DFT results

PtCo5Fe6 (P-3m1, No. 164), nickel incorporated on the iron sublattice (NiFe) (next to 8 Co and 6 Fe), 1 in 18 by PET-OMat-S (machine-learned potential) → substitution energy 0.16 eV
ordered In3Se1.5S2.5 (R3m, No. 160), lead incorporated on the indium sublattice (PbIn) (next to 4 S), 1 in 12 by HSE06 hybrid DFT → substitution energy -0.30 eV
AuNiPdMn (I-4m2, No. 119), lithium incorporated on the nickel sublattice (LiNi), 1 in 8 by MACE-MPA-0 (machine-learned potential) → substitution energy -1.00 eV
NiCu8 (I4/mmm), Mn substituting for Cu (next to 10 Cu and 2 Ni), 1 in 24 by MACE-MPA-0 (machine-learned potential) → substitution energy 0.11 eV
2H-AlAgO2, copper incorporated on the silver sublattice (CuAg), 1 in 8 by optB86b-vdW (remark: doubtful: it includes the strain energy of another functional's geometry) → substitution energy -0.23 eV
PdCs2I2Cl4 (I4/mmm, No. 139), rubidium incorporated on the cesium sublattice (RbCs), 1 in 8 by HSE06 hybrid DFT (remark: doubtful: it includes the strain energy of another functional's geometry) → substitution energy 0.22 eV
SnTe (Pnma, No. 62), germanium incorporated on the tin sublattice (GeSn), 1 in 16 by r²SCAN+rVV10 → substitution energy 0.57 eV
AuIn2 (P31m), Pt substituting for Au (site 1 of 2), 1 in 9 by GGA-PBEsol → substitution energy -0.72 eV
Zr4YN4 (I4/m, No. 87), oxygen incorporated on the nitrogen sublattice (ON), 1 in 16 by HSE06 hybrid DFT → substitution energy -1.38 eV
AlPt9Ta2 (P4/mmm, No. 123), niobium incorporated on the tantalum sublattice (NbTa), 1 in 4 by GGA-PBEsol → substitution energy 0.19 eV
Ni2PtMo (Pnma, No. 62), gold incorporated on the platinum sublattice (AuPt), 1 in 8 by PET-OMat-S (machine-learned potential) → substitution energy 1.15 eV
Al3CuMg3Ge2 (P31m, No. 157), bismuth incorporated on the germanium sublattice (BiGe), 1 in 6 by PET-OMat-S (machine-learned potential) → substitution energy 0.98 eV
Cu2ScMg (Fm-3m, No. 225), cadmium incorporated on the magnesium sublattice (CdMg), 1 in 8 by PET-OMAD-S (machine-learned potential) → substitution energy -0.05 eV
Pd2Ir7La3 (C2/m, No. 12), platinum incorporated on the iridium sublattice (PtIr) (6-fold site), 1 in 21 by r²SCAN+D3(BJ)+SOC (remark: doubtful: it includes the strain energy of another functional's geometry) → substitution energy -0.68 eV
B2 FeCo, rhenium incorporated on the cobalt sublattice (ReCo), 1 in 16 by GGA-PBEsol → substitution energy 1.08 eV
MgZn2Te3 (P21), Au substituting for Zn (site 1 of 2), 1 in 8 by DFT-LDA (remark: doubtful: it includes the strain energy of another functional's geometry) → substitution energy 1.79 eV